Simulation summary

formula & case & functional & remark & √(C33^D/ρ) [km s⁻¹] \\
\hline
wurtzite polymorph of ZnO with Se substituting for 2.08 of every 100 anions & fully relaxed Zn₄₈O₄₇Se supercell & r²SCAN & not checked against measurements & 6.41 \\
w-GaN:Sc with Sc at 16.7% of cation sites & (0001) epitaxial film, 0% biaxial strain, alloy modeled by one Ga₄₀Sc₈N₄₈ SQS & r2SCAN+rVV10 & not checked against measurements & 7.60 \\
wurtzite GaN with Dy on 16.7% of the cation sites & stress-free, one quasi-random Ga40Dy8N48 cell & HSE & not checked against measurements & 6.73 \\
w-GaN:Sc with Sc at 4.17% of cation sites & zero pressure, one Ga₄₆Sc₂N₄₈ SQS & r²SCAN & not checked against measurements & 8.00 \\
w-Al₀.₈₃Sc₀.₁₇N:Gd with Gd at 4.17% of cation sites & zero pressure, one Al₃₈Sc₈Gd₂N₄₈ SQS & r2SCAN+rVV10 & - & 9.27 \\
wurtzite AlN with Sc on 50% of the cation sites, with the dopants confined to every second basal plane & stress-free, Al24Sc24N48 cell & LDA & - & 7.88 \\
wurtzite AlN & (0001) film at -1% biaxial strain & GGA-PBEsol & not checked against measurements & 11.09 \\
zinc- and vanadium-codoped wurtzite AlN, with 33.3% and 16.7% of cation sites occupied, respectively & zero pressure, one Al₂₄Zn₁₆V₈N₄₈ SQS & HSE & - & 7.99 \\
calcium- and titanium-codoped wurtzite AlN, with 4.17% and 4.17% of cation sites occupied, respectively & zero pressure, one Al₄₄Ca₂Ti₂N₄₈ SQS & r²SCAN & - & 10.50 \\
zinc- and zirconium-codoped wurtzite AlN, with 8.33% and 8.33% of cation sites occupied, respectively & (0001) epitaxial film, +3% biaxial strain, alloy modeled by one Al₄₀Zn₄Zr₄N₄₈ SQS & GGA-PBEsol & not checked against measurements & 8.65 \\
beryllium- and tin-codoped wurtzite GaN, with 16.7% and 16.7% of cation sites occupied, respectively & zero pressure, one Ga₃₂Be₈Sn₈N₄₈ SQS & r²SCAN & not checked against measurements & 7.75 \\
boron- and lutetium-codoped wurtzite AlN, with 16.7% and 16.7% of cation sites occupied, respectively & zero pressure, one Al₃₂B₈Lu₈N₄₈ SQS & r2SCAN+rVV10 & - & 7.73 \\